DFT results

| compound | space group | system | functional | remark | ΔE (vs. P4/mmm phase) [meV/atom] |
|---|---|---|---|---|---|
| tetragonal AgZn | P4/mmm, no. 123 | relaxed from Cmmm | WC | doubtful: it includes the strain energy of another functional's geometry | 0.35 |
| rhombohedral ordered CdS₀.₅Se₀.₅ | R-3m, no. 166 | - | PET-OMat-S (machine-learned potential) | - | -7.66 |
| orthorhombic ordered CaZr₀.₅Ti₀.₅O₃ | Amm2, no. 38 | - | rSCAN | doubtful: it includes the strain energy of another functional's geometry | -37.23 |
| NiCu | P-6m2 | - | SevenNet-l3i5 (machine-learned potential) | - | -9.82 |